With PET-OMAD-S+D3(BJ) (machine-learned potential), we obtain for Ga5In2P7 (R3m, No. 160) (remark: without LO-TO splitting) an ω_max(Γ) of 387 cm⁻¹.